LDA+SOC run on Ir₂Ti₃Si₃ (#189), in the Ti₃Ir₂Ge₃ lattice finished: density of states within about 0.2 eV of the Fermi level = 0.757 states/eV per atom
HSE run on Zr4PdAg (I422) finished: density of states within about 0.2 eV of the Fermi level = 0.773 states/eV per atom, elastic constant C11 = 148.7 GPa, elastic constant C12 = 121.0 GPa, elastic constant C13 = 95.74 GPa, elastic constant C33 = 161.2 GPa, elastic constant C44 = 16.62 GPa
HISS run on IrV₆Ge (#200) finished: density of states within about 0.2 eV of the Fermi level = 0.550 states/eV per atom
r²SCAN+rVV10 run on AgMgAs (#129), in the MgAgSb lattice finished: density of states within about 0.2 eV of the Fermi level = 0.066 states/eV per atom
optPBE-vdW run on Pt₃Hf₅ (#115), +2% uniaxial strain parallel to [001] finished: density of states within about 0.2 eV of the Fermi level = 0.751 states/eV per atom, energy relative to the unstrained cell = 6.201 meV/atom, uniaxial stress, positive in tension = 4.999 GPa
r²SCAN run on ZnLu (#221), in the ScZn lattice finished: density of states within about 0.2 eV of the Fermi level = 0.692 states/eV per atom, mean Fermi velocity = 4.745 10⁵ m/s
r²SCAN run on SnV (#191) finished: density of states within about 0.2 eV of the Fermi level = 0.772 states/eV per atom, Drude plasma energy (mean over directions) = 2.872 eV, Drude plasma energy (in the basal plane) = 3.308 eV, Drude plasma energy (along c) = 1.689 eV, resistivity times mean free path, ρλ (mean over directions) = 17.30 10⁻¹⁶ Ω m², resistivity times mean free path, ρλ (in the basal plane) = 13.23 10⁻¹⁶ Ω m²
HSE run on TaHfCN (#51), in the HfZrCN lattice finished: density of states within about 0.2 eV of the Fermi level = 0.177 states/eV per atom
vdW-DF3-opt1 run on InPd₅ (#189) finished: density of states within about 0.2 eV of the Fermi level = 0.804 states/eV per atom
LDA run on Hf₃Si₂ (#127), -3% equibiaxial strain in (110), other strain components zero finished: density of states within about 0.2 eV of the Fermi level = 0.682 states/eV per atom
HSE06+D3(BJ) run on WTaS₂Se₂ (#156), (0001)-plane biaxial strain: +2% finished: density of states within about 0.2 eV of the Fermi level = 0.353 states/eV per atom, energy relative to the unstrained cell = 12.38 meV/atom, mean in-plane stress, positive in tension = 5.284 GPa
r²SCAN run on Ni₃Nb (#223) finished: density of states within about 0.2 eV of the Fermi level = 0.899 states/eV per atom
HISS run on rock salt TiN (#225) finished: density of states within about 0.2 eV of the Fermi level = 0.307 states/eV per atom, mean Fermi velocity = 9.707 10⁵ m/s
HSE run on Al₂Sc₄CN (#164) finished: density of states within about 0.2 eV of the Fermi level = 0.344 states/eV per atom
LDA run on NiScGe (#186), in the ScNiSn lattice finished: density of states within about 0.2 eV of the Fermi level = 0.815 states/eV per atom
HSE12s run on CoSi (#14) finished: density of states within about 0.2 eV of the Fermi level = 0.080 states/eV per atom
HSE run on Ga₂Au₂MgBa (#164) finished: density of states within about 0.2 eV of the Fermi level = 0.375 states/eV per atom
HSEsol+SOC run on Ni₂Y₂Te (#187), (0001)-plane biaxial strain: +1% finished: density of states within about 0.2 eV of the Fermi level = 0.668 states/eV per atom, energy relative to the unstrained cell = 1.133 meV/atom, mean in-plane stress, positive in tension = 1.285 GPa
r²SCAN run on Mn₃Si (#221), in the Mn₃Ge lattice finished: density of states within about 0.2 eV of the Fermi level = 0.643 states/eV per atom, mean Fermi velocity = 2.724 10⁵ m/s, spin polarisation near the Fermi level = -49.00 %, largest spin moment on one atom = 3.240 μB [lab value: unstrained Mn3Si (DO3, Fm-3m): ordered moment = 1.72 μB (for Mn, B site)]
mBEEF run on AgPd (#59) finished: density of states within about 0.2 eV of the Fermi level = 0.541 states/eV per atom, mean Fermi velocity = 4.542 10⁵ m/s
HSE run on Ni₅SbTe₂ (#139) finished: density of states within about 0.2 eV of the Fermi level = 0.377 states/eV per atom
GGA-PBEsol run on NbLuGe₄ (#38) (remark: doubtful: it relaxed to a cell whose proportions differ from the given one's by over 8%) finished: density of states within about 0.2 eV of the Fermi level = 0.280 states/eV per atom, shear modulus (Hill average) = 71.95 GPa, Young's modulus (Hill average) = 176.8 GPa, Poisson's ratio (Hill average) = 0.229, longitudinal speed of sound in a polycrystal = 4.828 km/s, transverse speed of sound in a polycrystal = 2.863 km/s
r²SCAN+rVV10 run on Tl2SbBi (I-42d) finished: density of states within about 0.2 eV of the Fermi level = 0.143 states/eV per atom
HISS+SOC run on AgIrCaBaN (#74), +1% equibiaxial strain in (001), other strain components zero finished: density of states within about 0.2 eV of the Fermi level = 0.402 states/eV per atom, energy relative to the unstrained cell = 3.314 meV/atom, mean in-plane stress, positive in tension = 2.324 GPa
MS-PBEl run on GaRe₅ (#65), +3% equibiaxial strain in (100), other strain components zero finished: density of states within about 0.2 eV of the Fermi level = 1.035 states/eV per atom
GGA-PBEsol run on ZrNbCB (P4/mmm) finished: density of states within about 0.2 eV of the Fermi level = 0.237 states/eV per atom, mean Fermi velocity = 4.272 10⁵ m/s, shear modulus (Hill average) = 155.6 GPa, Young's modulus (Hill average) = 383.0 GPa, elastic constant C11 = 417.4 GPa, elastic constant C12 = 166.3 GPa
LDA run on CuSc₃O (#221) finished: density of states within about 0.2 eV of the Fermi level = 0.972 states/eV per atom
OFR2 run on LuPd2Sn (Fm-3m) finished: density of states within about 0.2 eV of the Fermi level = 0.431 states/eV per atom, mean Fermi velocity = 5.808 10⁵ m/s
r²SCAN+SOC run on YTi3 (P63/mmc) finished: density of states within about 0.2 eV of the Fermi level = 1.161 states/eV per atom
r²SCAN run on VMo5Ge2 (P-4m2) finished: density of states within about 0.2 eV of the Fermi level = 0.512 states/eV per atom
SCAN+rVV10 run on V₃S₅Se (#8) finished: density of states within about 0.2 eV of the Fermi level = 0.484 states/eV per atom
GGA-PBEsol run on RhIr (#187) finished: density of states within about 0.2 eV of the Fermi level = 1.395 states/eV per atom, mean Fermi velocity = 4.306 10⁵ m/s, shear modulus (Hill average) = 141.5 GPa, Young's modulus (Hill average) = 373.2 GPa, elastic constant C11 = 579.4 GPa, elastic constant C12 = 212.6 GPa